Computed values

Crystal & Case & Method & Remark & Titanium 2p3/2 core-electron binding energy shift (ΔCEBE) from the same level in the substrate [eV] \\
\hline
clean (001) face of TiSi$_{2}$ in the C54 structure & surface Ti atom (bonded to H and 8 Si; level with the adsorbate-free surface's top heavy atom) beside reacted SiHMe3 (split into C3H9Si (on Si and Ti) and H (on Si and Ti)), coverage 0.64 per nm² & RPBE ΔSCF on r2SCAN+rVV10 geometries & its lab check passed, but had no case like this; the thin slab distorts; the surface is metastable, as it has a lower form; other products may be lower & 0.45 \\